Formula, Case, Theory, Remark, Result
the reaction cyclo[C(O)CCHCHCHCH]* + O* → cyclo[C(O)CCCHCHCH]* + OH* on Ir(100), -, harmonic transition-state theory on RPBE//rev-vdW-DF2, "the barrier may be too low, as DFT didn't follow the whole path", "log10 of the forward rate constant in s⁻¹ (200 °C, per site at unit coverages) 2.6; log10 of the forward rate constant in s⁻¹ (300 °C, per site at unit coverages) 4.4; log10 of the forward rate constant in s⁻¹ (400 °C, per site at unit coverages) 5.6; log10 of the backward rate constant in s⁻¹ (300 °C, per site at unit coverages) 1.9"
splitting of surface-bound N₂H₄ into 2 surface-bound NH₂ fragments on the (111) face of rhodium already carrying 3.0 PF₃ per square nanometer, slab area 1.01 × 10⁻¹⁴ cm² per cell, harmonic transition-state theory on RPBE//rev-vdW-DF2, -, "log10 of the forward rate constant in s⁻¹ (200 °C) 9.1; log10 of the forward rate constant in s⁻¹ (300 °C) 9.9; log10 of the forward rate constant in s⁻¹ (400 °C) 10.5; log10 of the backward rate constant in s⁻¹ (300 °C, per site at unit coverages) -0.6"